{"compound": "Eu-Pd-Al compound EuPd2Al3", "space_group": "P6/mmm", "system": "(10-10)-oriented surface", "method": "r²SCAN", "surface energy [J/m2]": 1.33}
{"compound": "HfSb", "space_group": "P213", "system": "(110) surface", "method": "r²SCAN", "work function [eV]": 4.55}
{"compound": "KCu4As2 (potassium copper arsenide)", "space_group": "R-3m", "method": "r²SCAN", "elongation of the equilibrium shape": 1, "flatness of the equilibrium shape": 1.35, "share of the equilibrium shape on its main form of face [%]": 26, "mean surface energy of the equilibrium shape [J/m²]": 0.672, "formation energy of a 5 nm particle [eV per atom]": -0.129, "sphericity of the equilibrium shape": 0.94}
{"compound": "NdRhIn2", "space_group": "Cmcm", "method": "r2SCAN+rVV10", "elongation of the equilibrium shape": 1.01, "flatness of the equilibrium shape": 1.106, "share of the equilibrium shape on its main form of face [%]": 33, "mean surface energy of the equilibrium shape [J/m²]": 1.25, "formation energy of a 5 nm particle [eV per atom]": -0.512, "sphericity of the equilibrium shape": 0.95}
{"compound": "ScHf2N3 (scandium hafnium nitride)", "space_group": "P-3m1", "system": "(10-12)-oriented surface", "method": "the study of adsorption in BEEF-vdW (on RPBE's structures)", "spread of the adsorption energy of H over BEEF-vdW's ensemble [eV]": 0.22}
{"compound": "Cu-In compound CuIn", "space_group": "Pnma", "system": "(100)-oriented surface", "method": "RPBE", "surface energy [J/m2]": 0.50}
{"compound": "T2-Al2MgC2", "method": "r2SCANh", "net moment [μB/atom]": 0.00}
{"compound": "NaNiPt2O6", "space_group": "C2/m", "system": "(001) surface", "method": "RPBE", "remark": "relaxed again to a volume 9% larger than its try's", "adsorption energy of O by RPBE [eV]": 3.288, "adsorption energy of OOH by RPBE [eV]": 3.88, "adsorption energy of O less that of OOH by RPBE [eV]": -0.59}
{"compound": "Ca3ZnGe2", "space_group": "Pnma", "method": "r2SCAN+rVV10", "energy of formation [eV/atom]": -0.64}
{"compound": "MnSr2Si2O7 melilite", "method": "HSE06", "energy of formation [eV/atom]": -2.94}
{"compound": "SrMg9Pt2", "space_group": "I41/amd", "method": "PBEsol", "net moment [μB/atom]": 0.00}
{"compound": "Ba8ZnNi7F32 (barium zinc nickel fluoride)", "space_group": "P1", "method": "r2SCAN+U", "calculated band gap with spin-orbit coupling [eV]": 4.95}